Computed values

SnPbSe2 [P4/mmm, No. 123]; r2SCAN meta-GGA (remark: doubtful: it includes the strain energy of another functional's geometry); enthalpy of mixing ΔH_mix from the Fm-3m end members PbSe and SnSe: 8.694 meV atom⁻¹